Simulation summary

When the Ca-Cu-Sn compound CaCu4Sn2 (I4/mcm) is calculated with r²SCAN, from the optical spectrum, the plasma energy of the free electrons is 5.01 eV.